Calculated properties

SrF2 [Pnma]; HSE06; energy of formation -4.0 eV per atom [experiment: SrF2 (Fm-3m): formation enthalpy = -1218 kJ/mol (298 K)]
InAlSiS4 [I-4]; r²SCAN; net moment 0.0 μB per atom
Pd3O9P2 [C2/m]; r²SCAN (remark: the magnetic order is undecided); largest atomic moment 0.22 μB; magnetisation 0.00 T; size of the spin polarisation at Fermi level 42 %; lead of parallel spins over the best other order 3.3 meV per magnetic atom
CuF [F-43m]; r2SCAN+rVV10; density 5.10 g/cm³; cohesive energy 3.43 eV/atom; states at Fermi level 0.635 per eV per atom
CuPt-ordered In0.5Ga0.5P [R3m]; HSE06; computed band gap 1.5 eV [experiment: band gap = 1.8 eV (spontaneously ordered sample, approximate value)]
cubic PdK2Br6; HSE06; computed band gap 1.2 eV
Ta2LaO6 [Fm-3m]; r²SCAN; net moment 0.0 μB per atom
Mn2TbSmO6 [Pmn2_1]; HSE06 (remark: 4f levels left out); narrowing of the HSE06 gap on aligning the spins 0.85 eV; HSE06 gap with parallel spins 1.75 eV
HgNaF6 [I-4]; r²SCAN; energy of formation -1.3 eV per atom
VCoLiF7 [P-1], element: Li; r2SCAN+U; mean binding energy of the Li 5.11 eV per atom; mean voltage for removing all the Li 5.11 V; swelling with the Li, against the emptied crystal 0.5 %; energy above rivals with all the Li removed 63 meV per atom; mean voltage of taking out all its Li 5.11 V
Ga2CuSe4 [P-42m]; r²SCAN; net moment 0.0 μB per atom
V2MnO6 [C2/c]; r2SCAN+U; energy of formation -2.3 eV per atom [experiment: V2MnO6 (C2/m): formation enthalpy = -2.303 eV/atom (298 K, calorimetry)]